- clean InN(000-1)-2×2 with In adatoms, reaction H2(g) → H* + H* (dissociative adsorption; H goes to the N rest atom and H to the In adatom) at an adatom and the nearest rest atom (bare In and bare N), 1.30 nm² cell: r2SCAN+rVV10 zero-point energy correction to the activation energy from the adsorbed state -0.02 eV, ΔZPE of the transition state relative to the separated reactants 0.06 eV, zero-point correction to E_ads before reaction 0.08 eV, difference in zero-point energy between the product and the separated reactants (product minus reactants) 0.21 eV
- hydroxylated (110) face of rutile SnO2 with 4.7 terminal OH and 4.7 bridging OH per nm², reaction O-H* + GaCl3 → O-GaCl2* + HCl (first ligand exchange), 1.29 nm² surface cell: r2SCAN+rVV10 (remark: other bonds change too; sensitive to the slab's thickness) zero-point energy correction to the activation energy from the adsorbed state -0.14 eV, zero-point correction to E_ads before reaction 0.03 eV
- otherwise H-terminated Si(110), reaction Si2H6(g) → SiH3* + SiH3* (dissociative adsorption) at two top atoms that face each other across a trough (bare Si and bare Si), 1.25 nm² surface cell: r2SCAN+rVV10 zero-point energy correction to the activation energy from the adsorbed state -0.02 eV, ΔZPE of the transition state relative to the separated reactants -0.02 eV, zero-point correction to E_ads before reaction 0.01 eV, difference in zero-point energy between the product and the separated reactants (product minus reactants) 0.08 eV
- otherwise Cl-passivated Ge(001)-2×1 surface, reaction I* + H* → HI(g) (recombinative desorption) at the two atoms of one dimer (Ge-I and Ge-H), 2.56 nm² surface cell: r2SCAN+rVV10 (remark: the saddle covers only part of the step) ZPVE correction to the activation barrier -0.07 eV
- a-Si3N4 (NH2 areal density = 4.3 nm⁻², NH areal density = 4.3 nm⁻²), etch step (*N)2SiF2 + HF(g) + HF(g) → (*N)SiF3 + *NH + HF(g) (HF breaking the Si-N back bond, with a second HF as the proton's relay; once the site has reacted with 1 HF), cleavage of the 1.71 Å bond of the Si initially coordinated by F at 1.59 and 1.60 Å and N at 1.71 and 1.73 Å, cell area 1.16 nm²: r2SCAN+rVV10 (remark: a proton is already shared or passed in the adsorbed state; one patch of a glass that a learned potential made; one site of one small amorphous model; the surface is metastable, as it has a lower form) ZPE correction to the activation energy from the adsorbed state -0.07 eV, zero-point correction ΔE_ZPE to the adsorption energy of the co-adsorbed reactant pair 0.21 eV
- α-cristobalite SiO2(101) with 4.9 F per nm², etch step (*O)3SiF + H(g) → (*O)2SiF• + *OH (H• breaking the Si-O back bond, from the O side), 1.63 nm² cell: r2SCAN+rVV10 ZPE correction to the activation energy from the adsorbed state 0.05 eV, ZPE(TS) − ZPE(separated reactants) 0.08 eV, ΔZPE for reactant adsorption 0.03 eV, ΔE_ZPE for forming the product from the separated reactants 0.23 eV
- ZnF2(110), ligand transfer F* + Si(CH3)3(NMe2) → NMe2* + SiF(CH3)3, which hands NMe2 to a top Zn atom (originally bonded to 5 F), 1.65 nm² surface cell: r2SCAN+rVV10 zero-point correction to the activation barrier from the adsorbed state -0.02 eV, zero-point correction to the apparent activation barrier, measured from the separated reactants -0.03 eV, ΔZPE of adsorption before reaction 0 eV, change in zero-point energy from the separated reactants to the separated products 0.00 eV
- otherwise H-covered diamond(110), reaction SiH3* → SiH2* + H* (decomposition of an adsorbed fragment; the group's H moves to a surface C atom that is bonded to its site) at two bonded surface atoms (C-SiH3 and bare C), 1.07 nm² cell: r2SCAN+rVV10 (remark: the reference surface relaxed to a lower form) ZPVE correction to the barrier -0.08 eV, zero-point correction to the reaction energy 0.08 eV
- bare α-Al2O3(0001), reaction SiH3* → SiH2* + H* (further dissociation; following SiH3(NiPr2) → SiH3* + NiPr2*; the grafted Si is bonded to one O of the surface), 1.37 nm² cell: r2SCAN+rVV10 ZPVE correction to the activation barrier 0.00 eV, ZPE correction to the reaction energy -0.03 eV
- β-phase Ga2O3(010) surface after hydroxylation, with areal densities of 5.8 nm⁻² for terminal OH and 5.8 nm⁻² for bridging OH, reaction O-H* + O-Ga(NMe2)2* → (O)2Ga(NMe2)* + HNMe2 (later ligand exchange; following O-H* + Ga(NMe2)3 → O-Ga(NMe2)2* + HNMe2; the grafted Ga is bonded to one O and one OH of the surface), 1.37 nm² surface cell: r2SCAN+rVV10 (remark: other bonds change too) zero-point correction to the activation barrier from an intermediate 0.02 eV, change in zero-point energy on reaction to the separated products 0.02 eV
- OH/H-terminated Si0.5Ge0.5(100) (OH on Si and H on Ge in each dimer, alternating sides of the row), etch step (*Ge)2(*GeH)Si(OH) + HF(g) + HF(g) → (*Ge)2(*GeH)SiF + HF(g) + H2O(g) (HF replacing OH, with a second HF as the proton's relay), Si site with initial bond lengths Si-O 1.66 Å and Si-Ge 2.39, 2.39, 2.46 Å, breaking the 1.66 Å bond, 1.22 nm² cell: r2SCAN+rVV10 (remark: one random arrangement of the alloy) ZPE correction to the activation energy from the adsorbed state -0.04 eV
- bare (110) surface of rutile GeO2, etch step SOCl2(g) → Cl (on 1 Ge) + SOCl (on 1 Ge and 1 O) (SOCl2 breaking its S-Cl bond), 1.07 nm² surface cell: r2SCAN+rVV10 (remark: sensitive to the slab's thickness) ZPE correction to the activation energy from the adsorbed state -0.02 eV, ZPE(TS) − ZPE(separated reactants) 0.02 eV, ΔZPE for reactant adsorption 0.04 eV, ΔE_ZPE for forming the product from the separated reactants 0.05 eV